Computed values

With rev-vdW-DF2//r2SCAN+rVV10, we obtain for the reaction MoO2Cl2 → MoO2Cl* + Cl* at a full inhibitor layer of aniline (bound by aniline → C6H6N* + ½ H2; 2.7 per nm²), less one molecule per cell, on bare W(110) (1.48 nm² cell) (remark: not checked against measurements) a transition-state energy (relative to the separated reactants) of -4.77 eV, an activation barrier (from the adsorbed state) of 0.39 eV and a reaction energy (from the separated reactants to the adsorbed products) of -4.90 eV. Calculations on the reaction O-H* + MoO2Cl2 → O-MoO2Cl* + HCl at a full inhibitor layer of aniline (bound by aniline + NH2* → C6H6N* + NH3; 3.8 per nm²), less one molecule per cell, on aminated (001) facet of monoclinic HfO₂ with bridge sites occupied by NH₂ at 3.8 groups/nm² and OH at 3.8 groups/nm² (1.06 nm² supercell) with optB88-vdW//r2SCAN+rVV10 (remark: not checked against measurements; from a constrained structure, not a true saddle; the slab has a lower form; the true top may be higher) yield a transition-state energy (relative to the separated reactants) of -0.21 eV, an activation barrier (from the adsorbed state) of 1.18 eV and a shift of the transition-state energy by the inhibitor (inhibited less uninhibited surface, each at its best site) of 0.49 eV. With rev-vdW-DF2//r2SCAN+rVV10, we obtain for the reaction HfCp2Me2 → HfC11H13* + CH3* (HfCp2Me2 = bis(cyclopentadienyl)dimethylhafnium) at a full inhibitor layer of acetic acid (bound by AcOH → C2H3O2* + ½ H2; 6.7 per nm²), less one molecule per cell, on bare Cu(111) (1.48 nm² cell) (remark: not checked against measurements; an unconfirmed saddle; the inhibitors move aside, over an unknown barrier) a transition-state energy (relative to the separated reactants) of 1.48 eV, an activation barrier (from the adsorbed state) of 1.95 eV and a shift of the transition-state energy by the inhibitor (inhibited less uninhibited surface, each at its best site) of 1.42 eV. With r2SCAN+rVV10, we obtain for the reaction O-[C3H9Si]* + Si(OH)(OtBu)3 → O-Si(OtBu)3* + [C3H9Si]OH (Si(OH)(OtBu)3 = tris(tert-butoxy)(hydroxy)silane) at a full inhibitor layer of (dimethylamino)trimethylsilane (bound by SiMe3(NMe2) + H* → SiC3H9* + C2H7N; 2.8 per nm²) on amorphous SiO2 with 4.1 OH per nm² (1.45 nm² cell) (remark: not checked against measurements; from a constrained structure, not a true saddle; one patch of a glass that a learned potential made; the slab has a lower form) a transition-state energy (relative to the separated reactants) of 2.89 eV and an activation barrier (from the adsorbed state) of 3.63 eV. With optB88-vdW//r2SCAN+rVV10, we obtain for the reaction [C8H17S]* + Ru(EtCp)2 → EtCp* + [C8H17S]Ru(EtCp) (Ru(EtCp)2 = bis(ethylcyclopentadienyl)ruthenium) at a full inhibitor layer of 1-octanethiol (bound by OctSH → C8H17S* + ½ H2; 5.6 per nm²), less one molecule per cell, on bare TiN(100) (1.78 nm² cell) (remark: not checked against measurements; from a constrained structure, not a true saddle; the reference layer relaxed to a lower form) a transition-state energy (relative to the separated reactants) of 7.35 eV and an activation barrier (from the adsorbed state) of 8.14 eV. Calculations on the reaction HfCp2Me2 → Hf(C5H5)Me2* + C5H5* (HfCp2Me2 = bis(cyclopentadienyl)dimethylhafnium) at a full inhibitor layer of acetic acid (bound by AcOH → C2H3O2* + ½ H2; 7.6 per nm²) on clean (0001) facet of Ru (1.57 nm² supercell) with rev-vdW-DF2//r2SCAN+rVV10 (remark: not checked against measurements; a structure isn't fully relaxed; a surface atom is drawn up, over an unknown barrier; the inhibitors move aside, over an unknown barrier; the top may be a constrained point on the way into the layer) yield a transition-state energy (relative to the separated reactants) of 6.42 eV.